With r2SCAN+U, we obtain for rhombohedral CsTaW<sub>6</sub>SbO<sub>24</sub>(NO<sub>2</sub>) (space group #146) a net spin moment of 0.00 Bohr magnetons per atom.
Calculations on orthorhombic ZnAlAsSe (space group #31) with r2SCAN+rVV10 yield a net spin moment of 0.00 Bohr magnetons per atom.
Calculations on rhombohedral zirconium ruthenium antimonide Zr<sub>2</sub>Ru<sub>3</sub>Sb<sub>2</sub> (space group #160) with r2SCAN meta-GGA yield a net spin moment of 0.00 Bohr magnetons per atom.
Calculations on tetragonal Li-Co-Ga compound Li<sub>2</sub>CoGa (space group #119) with r2SCAN meta-GGA yield a net spin moment of 0.00 Bohr magnetons per atom.
With r2SCAN meta-GGA, we obtain for monoclinic ErLuO<sub>2</sub>(O<sub>2</sub>) (space group #8) (remark: 4f moments left out) a net spin moment of 0.00 Bohr magnetons per atom.
Calculations on orthorhombic lithium magnesium rhenium carbide LiMg<sub>4</sub>ReC<sub>4</sub> (space group #59) with r2SCANh yield a net spin moment of 0.00 Bohr magnetons per atom.
Calculations on monoclinic PdGeS<sub>3</sub> (space group #12) with rev-vdW-DF2 yield a net spin moment of 0.00 Bohr magnetons per atom.
With r2SCAN meta-GGA, we obtain for tetragonal lanthanum niobium tungsten oxide La<sub>4</sub>Nb<sub>4</sub>W<sub>5</sub>O<sub>27</sub> (space group #123) a net spin moment of 0.00 Bohr magnetons per atom.